Calculated properties

Formula, Symmetry, Case, Theory, Total energy per atom referenced to zero strain [meV/atom], Axial stress under uniaxial loading (tensile positive) [GPa]
2H-WSe2, P6_3/mmc, +1% uniaxial strain along [1-100], SevenNet-l3i5+D3(BJ) (machine-learned potential), 0.759, 1.223